Calculations on the nitrogen-on-oxygen substitutional defect in amorphous indium-gallium-zinc oxide (In:Ga:Zn molar ratio of 1:4:1) (O site, originally CN = 3 with r(O–Ga) = 1.88, 1.89, 2.00 Å) with r²SCAN (remark: a learned potential made the glass; not checked against measurements, and a related check on crystals missed; a single hole may be bound too weakly; one site in one model; may include the glass's own relaxation; includes a lasting rearrangement of the glass) yield a (+1/0) defect level below the bottom of the conduction band of 1.30 eV and a (+1/0) defect level above the top of the valence band of 0.59 eV.